Calculated properties

HISS gives an O vacancy with added 2 H near the interface of amorphous Al2O3 on β-Ga2O3(-201) (a-Al2O3 side of interface 1, d = 1.1 Å) (remark: one site in one model; shallow levels aren't counted; the passivant doesn't stay bonded at the defect; a nearby site is lower; a lower state of another sort isn't counted; includes a wider rearrangement of the stack; its depth differs with its charge) a stable charge with the Fermi level at the VBM of β-Ga2O3 of 4 e and a stable charge with the Fermi level at the CBM of β-Ga2O3 of 2 e.